Computed values

We ran PET-OMat-S (machine-learned potential) on a neutral vacancy on the Ga sublattice in Sc-Au-Ga compound ScAuGa [P6_3/mmc, #194] (pure-element reservoirs, 36-atom supercell) and found that its energy of formation is 1.5 eV.
We ran r2SCAN-L on neutral Ga on the In site in scandium indium gallium nitride (ScInGa2N4) [R-3m, #166] (pure-element reservoirs, 32-atom supercell) (remark: doubtful: it includes the strain energy of another functional's geometry) and found that its energy of formation is -0.5 eV.
When a neutral vacancy on the N sublattice (next to 1 Cr, 4 Mo and 1 Nb) in niobium molybdenum chromium nitride (NbMoCr2N2) [P4mm, #99] (pure-element reservoirs, 24-atom supercell) is calculated with r2SCAN, the energy of formation is 1.1 eV.
We ran PBEsol+D3(BJ) on a neutral vacancy on the Te sublattice (site 3 of 3) in Cu2GeTe3 [Fdd2, #43] (pure-element reservoirs, 24-atom supercell) (remark: doubtful: it includes the strain energy of another functional's geometry) and found that its energy of formation is 1.8 eV.
When a neutral vacancy on the Nb sublattice (12-fold site) in Nb-V-Ru compound Nb3VRu4 [P4/mmm, #123] (pure-element reservoirs, 32-atom supercell) is calculated with r2SCAN+rVV10, the energy of formation is 2.1 eV.
We ran PET-MAD-S 1.6 (machine-learned potential) on the neutral In self-interstitial in Ca-Pt-In-Al compound Ca2Pt3InAl4 [P-4m2, #115] (pure-element reservoirs, 30-atom supercell) and found that its energy of formation is 1.4 eV.
We ran vdW-DF on a neutral vacancy on the Se sublattice (site 1 of 2) in yttrium zinc selenide (Y4ZnSe3) [I4/mmm, #139] (pure-element reservoirs, 32-atom supercell) (remark: doubtful: it includes the strain energy of another functional's geometry) and found that its energy of formation is 4.4 eV.
When a neutral vacancy on the Li sublattice in ILiNi2O6 [R3, #146] (pure-element reservoirs, 40-atom supercell) is calculated with HSE06 (remark: doubtful: it includes the strain energy of another functional's geometry), the energy of formation is 5.5 eV.
We ran WC on a neutral vacancy on the C sublattice in AgCKO3 [Pcca, #54] (pure-element reservoirs, 24-atom supercell) (remark: doubtful: it includes the strain energy of another functional's geometry) and found that its energy of formation is 7.6 eV.
We ran MACE-MPA-0 (machine-learned potential) on a neutral vacancy on the H sublattice (site 1 of 2) in ClH3K4 [Cmmm, #65] (pure-element reservoirs, 48-atom supercell) and found that its energy of formation is 1.3 eV.
We ran SevenNet-0 (machine-learned potential) on neutral H at an interstitial site in Ba-Y-Ag-Bi compound Ba2YAg3Bi4 [P-4m2, #115] (pure-element reservoirs, 30-atom supercell) (remark: doubtful: it relaxed to a cell whose proportions differ from the given one's by over 8%) and found that its energy of formation is -0.4 eV.
When a neutral vacancy on the In sublattice in indium bismuth telluride (In2BiTe) [R-3m, #166] (pure-element reservoirs, 28-atom supercell) is calculated with r2SCAN, the energy of formation is 0.9 eV.
When neutral H at an interstitial site in C3SiZr4 [P6_3/mmc, #194] (pure-element reservoirs, 64-atom supercell) is calculated with r2SCAN, the energy of formation is 0.2 eV.
We ran PBEsol on a neutral Ar interstitial in Nb4AlGeC2 [P-6m2] (32-atom cell, from the pure elements) and found that its energy of formation is 7.5 eV.
We ran HSE06 on a neutral As vacancy in RaAs2O6 [P-31m] (27-atom cell, from the pure elements) and found that its energy of formation is 12.3 eV.
When a neutral vacancy on the Sb sublattice (site 3 of 3) in a sheet of SSb6Te8 (pure-element reservoirs, 30-atom supercell) is calculated with HSE06 (remark: doubtful: it includes the strain energy of another functional's geometry), the energy of formation is 1.9 eV.
When neutral Ca on the Sr site (site 1 of 2) in barium strontium calcium selenide (BaSr2CaSe4) [P2/m, #10] (pure-element reservoirs, 32-atom supercell) is calculated with r2SCAN+rVV10 (remark: doubtful: it includes the strain energy of another functional's geometry), the energy of formation is 0.4 eV.
When a neutral vacancy on the In sublattice in Pd-Zn-In compound Pd2ZnIn [P4/mmm, #123] (pure-element reservoirs, 32-atom supercell) is calculated with PET-OMAD-S (machine-learned potential), the energy of formation is 1.1 eV.
We ran MACE-MPA-0 (machine-learned potential) on a neutral vacancy on the Mg sublattice (next to 4 Te) in Mg4STe3 [Pmm2, #25] (pure-element reservoirs, 32-atom supercell) and found that its energy of formation is 2.5 eV.
When a neutral Mg-on-Se antisite (site 2 of 2) in MgZn5Se2Te4 [P3m1] (36-atom cell, from the pure elements) is calculated with PET-OMat-S (machine-learned potential), the energy of formation is 3.6 eV.
We ran PET-OMat-S (machine-learned potential) on neutral Sc on the Al site in yttrium scandium aluminum oxide (Y3Sc2Al3O12) [Ia-3d, #230] (pure-element reservoirs, 80-atom supercell) and found that its energy of formation is -0.4 eV.
We ran SevenNet-l3i5 (machine-learned potential) on a neutral vacancy on the W sublattice in Ta-W-Ru compound Ta4WRu3 [I4/mmm, #139] (pure-element reservoirs, 32-atom supercell) and found that its energy of formation is 1.4 eV.
We ran LDA on a neutral vacancy on the S sublattice in CdMgSTe [Pmm2, #25] (pure-element reservoirs, 32-atom supercell) and found that its energy of formation is 3.3 eV.
When a neutral vacancy on the Sr sublattice in Sr-Mg-Ga compound SrMg6Ga2 [P4/mmm, #123] (pure-element reservoirs, 36-atom supercell) is calculated with LDA (remark: doubtful: it includes the strain energy of another functional's geometry), the energy of formation is 3.2 eV.
When a neutral Cd interstitial in Cd5S2Se3 [I-4m2] (30-atom cell, from the pure elements) is calculated with LDA (remark: doubtful: it includes the strain energy of another functional's geometry), the energy of formation is 1.7 eV.
We ran r2SCAN on neutral Cu on the Y site in yttrium copper selenide (Y2CuSe) [R-3m, #166] (pure-element reservoirs, 28-atom supercell) and found that its energy of formation is 2.3 eV.
When neutral H at an interstitial site in Hf-Ni-Al compound HfNiAl5 [P4/mmm, #123] (pure-element reservoirs, 28-atom supercell) is calculated with r2SCAN+rVV10, the energy of formation is 0.2 eV.
We ran r2SCAN on the neutral N self-interstitial in hafnium titanium nitride (HfTi7N8) [Cmmm, #65] (pure-element reservoirs, 32-atom supercell) and found that its energy of formation is 3.7 eV.
When a neutral O vacancy (next to 2 Cr) in Ba3ZrCr2O9 [P-3m1] (30-atom cell, from the pure elements) is calculated with HSE06 (remark: doubtful: it includes the strain energy of another functional's geometry), the energy of formation is 1.6 eV.
We ran r2SCAN+SOC on a neutral vacancy on the P sublattice (next to 4 In) in AlIn4P2Sb3 [P1, #1] (pure-element reservoirs, 30-atom supercell) (remark: doubtful: it includes the strain energy of another functional's geometry) and found that its energy of formation is 2.3 eV.
When neutral Ca on the Ba site in Ba-Ca-Pd compound BaCa3Pd [I4mm, #107] (pure-element reservoirs, 25-atom supercell) is calculated with r2SCAN, the energy of formation is 0.0 eV.
We ran HSE06 on a neutral vacancy on the Mg sublattice (10-fold site) in Ba-Mg-Al compound BaMg8Al4 [I4/mmm, #139] (pure-element reservoirs, 52-atom supercell) (remark: doubtful: it includes the strain energy of another functional's geometry) and found that its energy of formation is 0.9 eV.